When the reaction AlEt3 → AlEt2* + Et* (AlEt3 = triethylaluminium) at a full inhibitor layer of (dimethylamino)trimethylsilane (bound by SiMe3(NMe2) → SiC5H14N* + ½ H2; 1.9 per nm²), less one molecule per cell, on clean Ru(0001) (1.57 nm² of surface per supercell) is calculated with r2SCAN+rVV10 (remark: not checked against measurements), the ETS relative to the separated reactants is -2.39 eV and the activation barrier relative to the adsorbed state is 0.11 eV.
We ran optB88-vdW//r2SCAN+rVV10 on the reaction [C6H6N]* + Ru(EtCp)2 → EtCp* + [C6H6N]Ru(EtCp) (Ru(EtCp)2 = bis(ethylcyclopentadienyl)ruthenium) at a full inhibitor layer of aniline (bound by aniline + OH* → C6H6N* + H2O; 4.2 per nm²) on Cu2O(100) slab with 5.6 bridge-bonded OH per nm² (native Cu oxide model) (1.43 nm² of surface per supercell) (remark: not checked against measurements; a surface atom is drawn up, over an unknown barrier; from a constrained structure, not a true saddle) and found that its ETS relative to the separated reactants is 4.35 eV and its activation barrier relative to the adsorbed state is 5.27 eV.
We ran HSE06-D3(BJ)//r2SCAN+rVV10 on the reaction Mo(cht)(CO)3 → Mo(cht)(CO)2* + CO (Mo(cht)(CO)3 = tricarbonyl(cycloheptatriene)molybdenum) at a full inhibitor layer of (dimethylamino)trimethylsilane (bound by SiMe3(NMe2) + H* → SiC3H9* + C2H7N; 2.7 per nm²), less one molecule per cell, on amorphous Al2O3 with 7.2 OH per nm² (1.11 nm² cell) (remark: not checked against measurements; an unconfirmed saddle; one patch of a glass that a learned potential made; the slab has a lower form) and found that its ETS relative to the separated reactants is 0.68 eV, its activation barrier relative to the adsorbed state is 1.72 eV and its change in transition-state energy on inhibition, inhibited minus uninhibited, most favourable site on each surface is 0.41 eV.
We ran rev-vdW-DF2//r2SCAN+rVV10 on the reaction [C6H17N2Si]* + Mo(C6H6)2 → [C6H17N2Si]Mo(C6H6)* + C6H6 at a full inhibitor layer of bis(dimethylamino)dimethylsilane (bound by SiMe2(NMe2)2 → SiC6H17N2* + ½ H2; 2.0 per nm²) on bare Mo(110) (1.54 nm² cell) (remark: not checked against measurements; a spectator ligand has slipped on or left its metal; a structure isn't fully relaxed; from a constrained structure, not a true saddle) and found that its ETS relative to the separated reactants is 2.03 eV.
We ran rev-vdW-DF2//r2SCAN+rVV10 on the reaction O-H* + Mo(cht)(CO)3 → O-Mo(CO)3(cht·H)* (Mo(cht)(CO)3 = tricarbonyl(cycloheptatriene)molybdenum) at a full inhibitor layer of butylphosphonic acid (bound by BuPO3H2 + OH* → PC4H10O3* + H2O; 3.4 per nm²) on amorphous SiO2 with 4.1 OH per nm² (1.45 nm² cell) (remark: not checked against measurements; an unconfirmed saddle; one patch of a glass that a learned potential made; the slab has a lower form) and found that its ETS relative to the separated reactants is 2.32 eV, its activation barrier relative to the adsorbed state is 3.00 eV and its change in transition-state energy on inhibition, inhibited minus uninhibited, most favourable site on each surface is 2.27 eV.
When the reaction [C5H7O2]* + HfCl4 → Cl* + [C5H7O2]HfCl3 at a full inhibitor layer of acetylacetone (enol) (bound by Hacac + NH2* → C5H7O2* + NH3; 3.4 per nm²), less one molecule per cell, on NH2/NH-terminated amorphous Si3N4 (4.3 NH2/nm², 4.3 NH/nm²) (1.16 nm² of surface per supercell) is calculated with optB88-vdW//r2SCAN+rVV10 (remark: not checked against measurements; an unconfirmed saddle; its edge-sharing tetrahedra may be unusually reactive; one patch of a glass that a learned potential made; the slab has a lower form), the ETS relative to the separated reactants is 0.38 eV and the activation barrier relative to the adsorbed state is 1.94 eV.
We ran optB88-vdW//r2SCAN+rVV10 on the reaction HfCp(NMe2)3 → C11H22HfN3* + H* (by C-H scission; HfCp(NMe2)3 = (cyclopentadienyl)tris(dimethylamido)hafnium) at a full inhibitor layer of butylamine (bound by BuNH2 → C4H10N* + ½ H2; 6.1 per nm²), less one molecule per cell, on clean Cu(111) (1.48 nm² of surface per supercell) (remark: not checked against measurements; a higher saddle may lie on the way; a surface atom is drawn up, over an unknown barrier; an unconfirmed saddle) and found that its ETS relative to the separated reactants is 1.44 eV, its activation barrier relative to the adsorbed state is 2.21 eV and its change in transition-state energy on inhibition, inhibited minus uninhibited, most favourable site on each surface is 1.97 eV.
We ran rev-vdW-DF2//r2SCAN+rVV10 on the reaction N-H* + RuO4 → N* and (RuO4·H)* on TiN(111), with a full layer of NH in the places of the next N (0.93 nm² cell) (remark: r2SCAN+rVV10 missed its lab check on barriers) and found that its ETS relative to the separated reactants is -1.57 eV.
We ran r2SCAN on r2SCAN+rVV10 geometries on the reaction Si-C + H2O → Si-OH + H-C of one molecule with one Si-C bond in amorphous SiOCN with 11% H (modelled as Si40O40N18C10H14) (at one 1.86 Å bond picked as typical, with the attacked Si bonded to 2 O, 1 N and 1 C, and the leaving C to 2 H and 2 Si at angles of 109°, 110° and 112° to the bond) (remark: barely checked against measurements; the glass is a bond-switching model; probably about 0.2 eV too low, to judge by coupled cluster on molecules) and found that its TS energy (relative to the isolated molecule and bare glass) is 1.81 eV and its ΔE‡ relative to the molecule's lowest minimum beside the bond is 2.41 eV.
We ran PBE0-D3(BJ) on r2SCAN+rVV10 geometries on the reaction Si-N + H2 → Si-H + H-N of one molecule with one Si-N bond in amorphous SiBCN containing 8 atomic percent hydrogen (modeled as Si28B24N54C8H10) (minimum from a search over such bonds) (remark: barely checked against measurements; the glass is a bond-switching model; this glass's gap and easiest reactions may be those of defects; probably about 0.2 eV too low, to judge by coupled cluster on molecules; the molecule may have easier ways to react) and found that its TS energy (relative to the isolated molecule and bare glass) is 0.71 eV.
When the reaction MoCl5 → MoCl4* + Cl* at a full inhibitor layer of ethanol (bound by EtOH + OH* → C2H5O* + H2O; 5.9 per nm²), less one molecule per cell, on amorphous HfO2 surface bearing 6.7 OH groups per nm² (1.19 nm² of surface per supercell) is calculated with HSE06-D3(BJ)//r2SCAN+rVV10 (remark: not checked against measurements; its electronic state is in doubt; one patch of a glass that a learned potential made), the ETS relative to the separated reactants is 1.14 eV, the activation barrier relative to the adsorbed state is 1.92 eV and the change in transition-state energy on inhibition, inhibited minus uninhibited, most favourable site on each surface is 4.04 eV.
We ran rev-vdW-DF2//r2SCAN+rVV10 on the reaction O-H* + MoO2Cl2 → O-MoOCl2(OH)* at a full inhibitor layer of trimethoxy(propyl)silane (bound by Si(nPr)(OMe)3 + H* → SiC5H13O2* + CH4O; 1.6 per nm²) on amorphous Ta2O5 surface bearing 4.7 OH groups per nm² (1.27 nm² of surface per supercell) (remark: not checked against measurements; one patch of a glass that a learned potential made; the slab has a lower form) and found that its ETS relative to the separated reactants is 0.42 eV, its activation barrier relative to the adsorbed state is 1.23 eV, its change in transition-state energy on inhibition, inhibited minus uninhibited, most favourable site on each surface is 1.85 eV and its reaction energy from the separated reactants to the adsorbed products is -0.85 eV.
We ran rev-vdW-DF2//r2SCAN+rVV10 on the reaction [CH2O]* + HfI4 → I* + [CH2O]HfI3* at a full inhibitor layer of trimethoxy(propyl)silane (bound by Si(nPr)(OMe)3 → SiC5H13O2* + CH2O* + ½ H2; 2.0 per nm²) on clean W(110) (1.48 nm² of surface per supercell) (remark: not checked against measurements; from a constrained structure, not a true saddle; the true top may be higher) and found that its ETS relative to the separated reactants is 0.27 eV and its activation barrier relative to the adsorbed state is 0.93 eV.
We ran optB88-vdW//r2SCAN+rVV10 on the reaction O-H* + MoCl5 → O-MoCl4* + HCl at a full inhibitor layer of acetic acid (bound by AcOH + OH* → C2H3O2* + H2O; 4.5 per nm²), less one molecule per cell, on hydroxylated monoclinic ZrO2(-111) with 4.5 bridging OH nm⁻² (1.33 nm² of surface per supercell) (remark: not checked against measurements; an unconfirmed saddle) and found that its ETS relative to the separated reactants is -0.47 eV, its activation barrier relative to the adsorbed state is 0.65 eV and its change in transition-state energy on inhibition, inhibited minus uninhibited, most favourable site on each surface is 1.41 eV.
We ran PBE0-D3(BJ) on r2SCAN+rVV10 geometries on the reaction Si-CH3 + H2 → Si-H + CH4 of one molecule with one Si-CH3 bond in a-SiCN:H with 39 at.% H (modeled as Si36N22C28H54) (at one 1.86 Å Si–C linkage selected for a low-energy saddle point, target Si bonded to 3 N and 1 C, leaving C to 3 H and 1 Si, with Si–C–X angles of 109°, 112° and 113°) (remark: barely checked against measurements; the glass is a bond-switching model; other bonds change too; probably about 0.2 eV too low, to judge by coupled cluster on molecules) and found that its TS energy (relative to the isolated molecule and bare glass) is 2.57 eV and its ΔE‡ relative to the molecule's lowest minimum beside the bond is 2.69 eV.
We ran PBE0-D3(BJ) on r2SCAN+rVV10 geometries on the reaction Si-N + NH3 → Si-NH2 + H-N of one molecule with one Si-N bond in amorphous SiN:H containing 20 at.% hydrogen (modeled as Si44N62H26) (representative scissile bond of 1.72 Å, attacked Si center 4-fold coordinated by N, departing N 3-fold by Si, angled 123° and 147° from that bond) (remark: barely checked against measurements; the glass is a bond-switching model; other bonds change too; probably about 0.2 eV too low, to judge by coupled cluster on molecules; the attacked bond doesn't fully break) and found that its TS energy (relative to the isolated molecule and bare glass) is 3.60 eV and its ΔE‡ relative to the molecule's lowest minimum beside the bond is 3.91 eV.
We ran r2SCAN on r2SCAN+rVV10 geometries on the reaction Si-O + H2O → Si-OH + H-O of one molecule with one Si-O bond in Si22C22O33H66 model of organosilicate glass (SiCOH) with a methyl-to-silicon ratio of 1 (attack at the Si of one SiO3C1 unit, 1.62 Å bond picked for low saddle-point energy, leaving O shared by 2 Si with a bridging angle of 152°) (remark: barely checked against measurements; the glass is a bond-switching model; probably about 0.2 eV too low, to judge by coupled cluster on molecules) and found that its TS energy (relative to the isolated molecule and bare glass) is 1.19 eV and its ΔE‡ relative to the molecule's lowest minimum beside the bond is 1.29 eV.
When the reaction O-H* + TiCl4 → O-TiCl3* + HCl on amorphous TiO2 surface bearing 4.1 OH groups per nm² (1.46 nm² of surface per supercell) is calculated with optB88-vdW//r2SCAN+rVV10 (remark: r2SCAN+rVV10 missed its lab check on barriers; a higher saddle may lie on the way; one patch of a glass that a learned potential made), the ETS relative to the separated reactants is -1.00 eV.
When the reaction Ge2H6 → GeH2(GeH3)* + H* on Si0.5Ge0.5(100)-(2×1), with one Cl on each dimer atom (1.22 nm² cell) is calculated with rev-vdW-DF2//r2SCAN+rVV10 (remark: r2SCAN+rVV10 missed its lab check on barriers; one random arrangement of the alloy), the ETS relative to the separated reactants is 1.28 eV.
When the reaction Si-CH3 + H2 → Si-H + CH4 of one molecule with one Si-CH3 bond in organosilicate glass (SiCOH) with CH3/Si = 1/3 (Si30C10O55H30 model) (3-bond average, typical sites) is calculated with PBE0-D3(BJ) on r2SCAN+rVV10 geometries (remark: barely checked against measurements; the glass is a bond-switching model; probably about 0.2 eV too low, to judge by coupled cluster on molecules), the TS energy (relative to the isolated molecule and bare glass) is 2.94 eV and the ΔE‡ relative to the molecule's lowest minimum beside the bond is 3.01 eV.
We ran rev-vdW-DF2//r2SCAN+rVV10 on the reaction MoO2Cl2 → MoO2Cl* + Cl* (opening one of the surface's Si-Si bonds) on Si(100)-(2×1):H with one H per dimer atom (1.18 nm² of surface per supercell) (remark: r2SCAN+rVV10 missed its lab check on barriers; a lower path may exist; a spin crossing wasn't calculated; other bonds change too) and found that its ETS relative to the separated reactants is 0.80 eV and its maximum barrier from a local minimum on the reaction path is 1.38 eV.
When the reaction Si-O + NH3 → Si-NH2 + H-O of one molecule with one Si-O bond in amorphous SiO2 with one OH group per six Si atoms (Si36O75H6 model) (one representative site, d(Si–O) = 1.62 Å, ∠Si–O–Si = 137°, attacked Si bound to 4 O, leaving O to 2 Si) is calculated with PBE0-D3(BJ) on r2SCAN+rVV10 geometries (remark: barely checked against measurements; the glass is a bond-switching model; probably about 0.2 eV too low, to judge by coupled cluster on molecules), the TS energy (relative to the isolated molecule and bare glass) is 1.54 eV and the ΔE‡ relative to the molecule's lowest minimum beside the bond is 1.68 eV.